DFT results

DFT-r2SCAN predicts that a film with its surfaces parallel to the (11-20) planes of PtPdNi2 (~8 Å thick) has a DOS near EF (about ±0.2 eV) of 0.698 states/eV per atom, a DOS spin polarization near EF of -53.13 % and a maximum site-projected spin moment of 1.182 μ_B.